Ni2GaAs (P21/c), (010) surface, no spin | DFT (r2SCAN) | surface energy per unit area: 1.3 J/m^2
hexafluoroethane (C2/m), (13-1) facet | r²SCAN+D4 | surface energy per unit area: 0.1 J/m^2
chalcopyrite CdSiSb2, (102) facet | r²SCAN+rVV10 | surface energy per unit area: 0.6 J/m^2
BaPt2S3 (P41212), (201) surface | DFT (r2SCAN) (remark: may be polar) | surface energy per unit area: 0.9 J/m^2
ordered Mg0.5Hg0.5Te (R3m), (11-20) facet | DFT (r2SCAN) | surface energy per unit area: 0.3 J/m^2
Ti5Ga4 (P6_3/mcm), (0001) facet | DFT (r2SCAN) | surface energy per unit area: 1.8 J/m^2
TaZn3 (Pm-3m), (110) facet | DFT (r2SCAN) | surface energy per unit area: 2.2 J/m^2
Ca2Al3Si (P6/mmm), (0001) facet | DFT (r2SCAN) | surface energy per unit area: 1.0 J/m^2
rock-salt PbSe (Fm-3m), (210) surface | r²SCAN+rVV10 | surface energy per unit area: 0.5 J/m^2
Ti4Co4Ge7 (I4/mmm), (100) facet, without spin polarization | DFT (r2SCAN) | surface energy per unit area: 1.7 J/m^2
ZnSnAsP (Cc), (001) facet | r²SCAN+rVV10 | surface energy per unit area: 1.0 J/m^2
Cr3NbS8 (R-3m), (10-17) facet | DFT (r2SCAN) | surface energy per unit area: 0.4 J/m^2